Computed values

crystal & symmetry & case & method & remark & result \\
\hline
amorphous oxide of In and Ga in the atomic ratio 2:1 & - & O atom (of a hydroxyl; neighbours Ga at 1.93 Å (which has 5 O), In at 2.21 Å (6 O), Ga at 2.34 Å (5 O); H at 0.983 Å; 0.98 Å from the defect) at interstitial H (charge +1; as a hydroxyl; nearest metals Ga at 2.4 Å, In at 2.6 Å, Ga at 2.8 Å, Ga at 2.9 Å and In at 3.0 Å) & LAK with a full core hole on r2SCAN geometries & such values missed their lab check; a learned potential made the glass & defect-induced shift of the same atom's O K-edge onset 1.62 eV; change in oxygen K-edge X-ray absorption centroid energy from that of the same atom without the defect 0.88 eV \\
ferroelectric orthorhombic HfO2 & - & In_Hf center, charge -2, spin 1/2, about C1 symmetry, nucleus: O with 3 Hf at 2.10 to 2.17 Å and 1 In at 2.26 Å, 2.26 Å from the atom with the most spin & PBEsol on HSE06 geometries & this charge is never the stable one; the electron may be partly the host's own & isotropic part of the ¹⁷O hyperfine tensor -76.7 MHz; anisotropic part b of the ¹⁷O hyperfine interaction (A∥ = a_iso + 2b) -5.22 MHz; quadrupolar coupling constant χ of oxygen-17 -0.80 MHz; site spin magnetisation (Voronoi-cell integration) 0.054 electrons \\
amorphous In-Ga-Zn oxide (In:Ga:Zn = 3:1:1) & - & Zn atom (bonded to 4 O at 1.95 to 2.07 Å), defect-free, quenched sample 5 & DFT (r2SCAN) & such values missed their lab check; a learned potential made the glass; the sign means little, as η is near 1 & C_Q(⁶⁷Zn) -17.3 MHz; η (EFG) 0.97 \\
ordered Hf0.5Zr0.5O2 & Pc & La_Zr–Y_Zr, polar orthorhombic phase, Hf and Zr in alternate (001) planes, charge -1, spin 1/2, about C1 symmetry & hybrid DFT (HSE06) & this charge is never the stable one & total spin-up minus spin-down population of the Hf atoms -0.01 electrons; total spin-up minus spin-down population of the La atoms 0.03 electrons; total spin-up minus spin-down population of the O atoms 0.99 electrons; total spin-up minus spin-down population of the Y atoms -0.01 electrons; total spin-up minus spin-down population of the Zr atoms -0.01 electrons \\
alpha-Al2O3 & - & Pt_Al center, charge -3, Pt relaxed off the site, no free-carrier scattering, 1e20 defects/cm³ & PBEsol (partly with r2SCAN force constants) + T-matrix and Boltzmann transport & the same calculation in r2SCAN missed its lab check on dopants that give free carriers; the defect's scattering is probably a little low & average defect scattering rate of 2 THz phonons from the force-constant difference alone 9.3 ns⁻¹; average defect scattering rate of 3 THz phonons from the force-constant difference alone 74 ns⁻¹; average defect scattering rate of 4 THz phonons from the force-constant difference alone 260 ns⁻¹; average defect scattering rate of 6 THz phonons from the force-constant difference alone 370 ns⁻¹; average defect scattering rate of 8 THz phonons from the force-constant difference alone 280 ns⁻¹; average defect scattering rate of 12 THz phonons from the force-constant difference alone 290 ns⁻¹ \\
reaction of H3PO4 with Al(OH)2(H2O)–PH2 (model compound for AlP) that cleaves the Al–P linkage in aqueous solution & - & 3 further explicit waters, etchant at 1 mol/L, a path on which the metal first binds the new group & PBE0-D3(BJ)/SMD//B3LYP-D4 & this method missed its lab check; includes the metal's uptake of water; the metal may hold too few waters & complexation free energy at 25 °C (reactant complex minus separated reactants) -28.1 kJ mol⁻¹; ΔG(INT1) at 25 °C relative to separated reactants (scissile bond intact, incoming non-water ligand coordinated to the metal) -3.6 kJ mol⁻¹; second-intermediate free energy referenced to the free reactants (bond not yet broken, entering group other than water bonded to the metal, 25 °C) -42.7 kJ mol⁻¹; free energy of the H-transfer transition state TS3 relative to the isolated reactants at 25 °C -14.8 kJ mol⁻¹; Gibbs free energy of the third intermediate (bond intact, new non-water ligand on the metal) relative to the separated reactants at 25 °C -88.2 kJ mol⁻¹; G_rel of the product complex (25 °C, reference: infinitely separated reactants) -103.6 kJ mol⁻¹ \\
cubic diamond (C) & - & Si_C–V_C, charge +1, spin 1/2, about C2h symmetry & r2SCAN on HSE06 geometries & - & total spin-up minus spin-down population of the C atoms 0.99 electrons; total spin-up minus spin-down population of the Si atoms 0.01 electrons \\
amorphous oxide of Ga and Zn in the atomic ratio 5:1 & - & O atom (bonded to 1 Ga and 2 Zn; to 2 Ga and 1 Zn without the defect; 3.75 Å from the defect) at an O vacancy (charge +2; the missing O was bonded to 2 Ga and 1 Zn; nearest metals Ga at 2.1 Å, Ga at 2.5 Å, Zn at 2.6 Å, Ga at 2.9 Å and Ga at 3.3 Å) & LAK on r2SCAN geometries & such values missed their lab check; a learned potential made the glass; includes a lasting rearrangement of the glass; the sign means little, as η is near 1 & ¹⁷O quadrupole coupling constant (C_Q) 4.17 MHz \\
the reaction cyclo[C(CH2CH3)(SiH3)CHCHCHCH]* → cyclo[C(CH2CH3)(SiH2)CHCHCHCH]* + H* on Co/Si-terminated CoSi2(110) & - & - & harmonic transition-state theory on RPBE//rev-vdW-DF2 & the barrier may be too low, as DFT didn't follow the whole path; it probably has a faster way to split & log10(kf/s⁻¹) at 200 °C -2.6; log10(kf/s⁻¹) at 300 °C 0.0; log10(kf/s⁻¹) at 400 °C 1.7; log10 of the backward rate constant in site⁻¹ s⁻¹ at 300 °C and unit coverages -3.0; log10 of the reactive sticking coefficient at 300 °C -17.5 \\
gas-phase protolysis Co(Me-amd)2 + N2H4 → Co(Me-amd)(NH2NH) + HMe-amd & - & HMe-amd: N,N'-dimethylacetamidine, Me-amd: N,N'-dimethylacetamidinate & transition-state theory with Eckart tunneling on PW6B95-D3(BJ)//ωB97X-D3(BJ) & the same calculation in ωB97M-V missed its lab check on rates; in ωB97M-V at 300 °C it's limited by the products' separation, so only an upper bound; a ground state's spin is unsure; overstated, as the saddle lies below the reactants & log10 k_HPL at 100 °C (k in cm³/molecule/s) -18.1; log10 k_HPL at 200 °C (k in cm³/molecule/s) -15.7; log10 k_HPL at 300 °C (k in cm³/molecule/s) -14.2; log10 k_HPL at 400 °C (k in cm³/molecule/s) -13.3 \\
thermal atomic layer deposition of Mo5Si3 on the silicon-terminated (110) surface of Mo5Si3 from Mo(N(CH3)2)4 followed by Si3H8 & - & doses: 10 Pa for 2 s then 100 Pa for 10 s, with 5 s purges & a mean-field microkinetic model on optB88-vdW//rev-vdW-DF2 (worse than guessing on published processes) & this model missed its lab check; growth from the precursor alone may be false; the model has no sink for the precursor's carbon, so any that stays limits growth; saturation is unsure, as dense layers rebuild the surface; no growth of Mo5Si3, with solid C favoured; that may be false, as this functional puts deposition too far uphill & net per-cycle Mo growth at 100 °C 0.00 atoms/nm²; net per-cycle Si growth at 100 °C 0.00 atoms/nm² \\
β-Si3N4(0001) with 6.0 NH2/nm² and 6.0 NH/nm² & - & band of the symmetric Si-N stretch of NH bonded to two Si (mixed with the rock of SiH3 bonded to N; skeletal bend at SiH3 bonded to N; one mode per cell) at the reacting site after the step N-H* + SiH3(NiPr2) → N-SiH3* + HNiPr2, 1.5 nm² cell & r2SCAN+rVV10 & the product may have lower forms & d_avg of the bonds involved in the stretching mode 1.717 Å; bond-projected interatomic force constant in Cartesian coordinates 20.7 eV/Å²; proportion of the band due to the named motion 33 % \\
gaseous Te(tBu)2 & - & name: bis(tert-butyl)tellurium & binary-encounter-Bethe (BEB) theory on G0W0 levels//ωB97X-D3(BJ) & not checked against measurements & electron-impact ionization rate constant (Maxwellian EEDF, Te = 2 eV) 1.7e-15 m³/s; electron-impact ionization rate constant (Maxwellian EEDF, Te = 3 eV) 9.7e-15 m³/s; electron-impact ionization rate constant (Maxwellian EEDF, Te = 5 eV) 5.1e-14 m³/s; electron-impact ionization rate constant (Maxwellian EEDF, Te = 10 eV) 2.3e-13 m³/s \\
H loss from SiH3Cl* to give SiH2Cl* and H* on the Si-terminated (112) facet of tetragonal-phase MoSi2 already carrying 16.9 F adatoms per nm² & - & 1.24 nm² cell & optB88-vdW//rev-vdW-DF2 & the same calculation in rev-vdW-DF2 missed its lab check on clean surfaces' barriers; the layer has a lower arrangement that the search missed; the surface itself rearranges; the layer rearranges into a higher form than its reference, and a lower one may exist; may include a further rebuilding of the surface; it binds differently on the clean surface & TS energy shift, covered minus clean surface, gas-referenced 1.40 eV \\
amorphous In-Ga-Zn oxide (In:Ga:Zn = 1:3:2) & - & Zn atom (bonded to 4 O; 2.23 Å from the defect) at an O vacancy (charge +2; the missing O was bonded to 2 In, 1 Ga and 1 Zn; nearest metals Zn at 2.2 Å, In at 2.3 Å, In at 2.3 Å, Ga at 2.9 Å and Ga at 3.2 Å) & HSE06 on r2SCAN geometries & such values missed their lab check; a learned potential made the glass & C_Q(⁶⁷Zn) -22.9 MHz \\
amorphous indium gallium zinc oxide with an atomic ratio of In:Ga:Zn = 1:2:1 & - & O atom (bonded to 1 In, 2 Ga and 1 Zn; 3.58 Å from the defect) at interstitial H (charge -1; as a hydroxyl; nearest metals In at 2.5 Å, Zn at 2.6 Å, In at 2.7 Å, In at 2.7 Å and Zn at 2.8 Å) & DFT (r2SCAN) & not checked against measurements; a learned potential made the glass; it may ionize in a larger cell; metals trap two of the electrons, and in HSE06 such forms are almost never as stable as charge +1; includes a lasting rearrangement of the glass; without the cell's charged background, about 0.2 eV higher per unit of positive charge; with the core hole its sign may differ & O 1s binding energy shift in the initial-state approximation, relative to the O mean in the pristine film -0.16 eV; initial-state O 1s core-level binding energy shift relative to the same atom in the defect-free structure -0.12 eV \\
TiSi2 & Cmcm & (001) cleavage, C49 structure, axes a < c < b, cut between atomic planes 1.78 Å apart, with Ti and Si outermost on both sides & DFT (r2SCAN) & - & unrelaxed E_sep (opening δ = 0.15 Å) 0.144 J/m^2; unrelaxed E_sep (opening δ = 0.3 Å) 0.502 J/m^2; unrelaxed E_sep (opening δ = 0.45 Å) 0.982 J/m^2; unrelaxed E_sep (opening δ = 0.55 Å) 1.332 J/m^2; unrelaxed E_sep (opening δ = 0.6 Å) 1.509 J/m^2; unrelaxed E_sep (opening δ = 0.8 Å) 2.158 J/m^2 \\
the reaction MoO2Cl2* → MoOCl2* + O* on Si-terminated Mo3Si(110) precovered with 7.4 Cl per nm² & - & 1.35 nm² cell & r2SCAN+rVV10//rev-vdW-DF2 & the same calculation in rev-vdW-DF2 missed its lab check on clean surfaces' barriers; the layer rearranges into a higher form than its reference, and a lower one may exist & forward activation barrier from the adsorbed reactant 0.37 eV; TS energy shift, covered minus clean surface, gas-referenced 1.56 eV \\
NiAl & Pm-3m & defect pair of chlorine and off-center oxygen, each replacing one nickel atom,, CsCl type structure, 108-site supercell, 5.19 Å apart, on lattice sites 4.05 Å apart, sharing no host neighbours, O beside 4 Al and 1 Ni & DFT (r2SCAN) & - & d_min(O-Al) 1.96 Å; off-center displacement of O 1.16 Å \\
amorphous SiO2 with an amorphous Al2O3 overlayer & - & O atom (bonded to 3 Al at 1.78 to 1.88 Å; 2.5 Å from the defect's centre; 3.1 Å into the amorphous Al2O3 from the interface) at an O vacancy (charge 0; 3.7 Å into the amorphous Al2O3 from the interface) in a stack & hybrid DFT (HSE06) & one small model of the interface & O IAO charge (ground state) -0.89 e \\
bare TiN(100) & - & surface N atom (bonded to 5 Ti, and to Si of the adsorbate; 0.1 Å above the adsorbate-free surface's top heavy atom) beside intact adsorbed SiH3Cl, coverage 0.86 per nm² & r2SCAN+rVV10 & at best metastable, as a reacted form is lower & distance from N to its nearest bonded Ti neighbour 2.17 Å; maximum bond distance r_max(N–Ti) 2.20 Å; bond length between surface N and adsorbate Si 1.97 Å \\
an O vacancy in amorphous In-W oxide (In:W = 5:1) & - & mean over 3 sites with 2 In around the O site, Fermi level at the conduction band minimum, against ½O2 & hybrid DFT (HSE06) & a learned potential made the glass; not checked against measurements; single trapped electrons weren't searched, and may be lower in hybrids; at some sites another trap is over 1 eV lower & formation energy at charge 0 3.40 eV \\
HfC & Fm-3m & Sb migration by the vacancy mechanism, on C's site, paired with a vacancy of C & DFT (r2SCAN) & not checked against measurements; activation energies built on it missed their lab check & barrier to long-range 3D migration 4.03 eV; highest saddle-point energy for solute jumps, relative to the most stable solute–vacancy pair 3.50 eV \\
hydroxylated α-cristobalite SiO2(101) (single silanols, 4.9 OH/nm²) & - & band of the O-H stretch of hydrogen-bonded OH bonded to Si (one mode per cell) at the reacting site before the step Al-O-H* + Hf(NMe2)4 → Al-O-Hf(NMe2)3* + HNMe2 (earlier: AlMe3 monomer binds at O-H and loses Me as CH4, then H2O replaces the grafted group's Me with OH, releasing CH4 (twice)), 1.6 nm² cell & DFT-PBEsol & not checked against measurements; rough, from few k-points & sum of the two in-plane components of the infrared intensity per cell 1900 km/mol \\